Calculated properties

We ran DFT-r2SCAN on Ca<sub>3</sub>ScNi<sub>8</sub> in R3m and found that its D(E<sub>F</sub>) is 0.94 per eV per atom.
When Ni<sub>2</sub>RhTe<sub>3</sub> in P2<sub>1</sub>/m is calculated with DFT-HSE06, the largest unsigned sphere-projected magnetic moment among nickel sites is 0.74 Bohr magnetons and the largest unsigned sphere-projected magnetic moment among rhodium sites is 0.18 Bohr magnetons.
When Sr<sub>3</sub>Zn<sub>2</sub>In in Cmmm is calculated with DFT-r2SCAN, the real permittivity ε′ at 633 nm is -7.7 and the imaginary relative permittivity (2nk) at 633 nm is 12.
When the 99Ru Mössbauer spectrum of Sc<sub>3</sub>Zr<sub>3</sub>RuTe<sub>2</sub> in P-62m is calculated with DFT-r2SCAN, the isomeric shift of ruthenium referred to Ru metal is 0.25 mm/s, the Ru quadrupole interaction eQV_zz is 0.40 mm/s, the V<sub>zz</sub> at the Ru nucleus is 5.19 ×10²¹ V/m² and the η of the EFG at Ru is 0.00.
When KAgCmTe<sub>3</sub> in Cmcm is calculated with r2SCAN+rVV10, the number of electrons in occupied 3p states per K atom is 6.0, the mean energy of the filled potassium 3p states measured from the Fermi level is -13.66 eV, the number of electrons in occupied 4d states per Ag atom is 9.8, the mean energy of the filled silver 4d states measured from the Fermi level is -4.03 eV, the Cm 6d PDOS per atom integrated over occupied states is 2.1 and the Cm 5f PDOS per atom integrated over occupied states is 7.1.
We ran r2SCAN+U on InCrAsO<sub>6</sub> in P4<sub>2</sub>nm and found that its number of electrons in occupied 4s states per As atom is 0.7, its occupied As 4s band center relative to the valence band maximum is -9.93 eV, its number of electrons in occupied 4p states per As atom is 1.1, its occupied As 4p band center relative to the valence band maximum is -6.02 eV, its number of electrons in occupied 2p states per O atom is 4.9 and its occupied O 2p band center relative to the valence band maximum is -3.14 eV.
When Ca<sub>2</sub>IrO<sub>4</sub> in P-62m is calculated with DFT-r2SCAN, the average Bader volume of Ca is 11.2 Å3, the average Bader volume of Ir is 12.9 Å3 and the average Bader volume of O is 12.2 Å3.
We ran DFT-r2SCAN on Ti2NiN in Cmcm and found that its small-sphere absorption in water over the 400–700 nm range is 13 μm²/μm³ and its small-sphere absorption in water over the 700–1350 nm range is 5.4 μm²/μm³.